- Sr2IrPdIn4 (space group Amm2): DFT (r2SCAN) Bader volume averaged over Sr sites 19.6 Å3, Bader volume averaged over Ir sites 27.9 Å3, Bader volume averaged over Pd sites 24.8 Å3, Bader volume averaged over In sites 26.0 Å3